DFT results

A sheet of PbGePBr (Pmn21) (1 layer) was studied in HSE06, where its ionisation energy equals 5.5 eV.